We ran SCAN on the lead hafnium selenide PbHfSe<sub>3</sub> in Amm2, No. 38 and found that its CBM effective mass is 0.58 m_0.
We ran PET-MAD-S 1.6 (machine-learned potential) on ordered MgTe0.25Se0.25S2.5 in P-1, #2 (pressurized to 1 GPa) and found that its volume is 21.0 Å³ per atom.